- KAgO2 [C2/m]: CAM-B3LYP (remark: doubtful: it includes the strain energy of another functional's geometry) energy relative to the Pmmm structure -4.00 meV/atom
- CsSnI2Br perovskite [P4/mmm]: PBEsol (remark: doubtful) energy relative to the Pmmm structure -23.66 meV/atom